Task: estimate the HISS result for InGa5B2Sb8 [R3m] (under uniaxial strain of -1% in the [11-20] direction).
Answer: E_strained − E_unstrained 0.640 meV atom⁻¹ and uniaxial stress (tension positive) -0.909 GPa

Task: estimate the r²SCAN result for ordered GaAs0.5Sb0.5 [P-4m2] (biaxially strained by +2.25% in the (001) plane).
Answer: E_strained − E_unstrained 8.012 meV atom⁻¹ and average in-plane normal stress (+ tensile, − compressive) 2.197 GPa

Task: estimate the r2SCAN+SOC result for monoclinic ZnWO4 (under uniaxial strain of +2% in the [010] direction, other dimensions fixed).
Answer: E_strained − E_unstrained 2.739 meV atom⁻¹ and uniaxial stress (tension positive) 3.833 GPa

Q: What does SevenNet-l3i5 (machine-learned potential) give for LaLuAg2Cu2Zn6 [Imm2] (biaxially strained by -0.8% in the (010) plane)?
A: The E_strained − E_unstrained is 0.848 meV atom⁻¹ and the average in-plane normal stress (+ tensile, − compressive) is -0.966 GPa.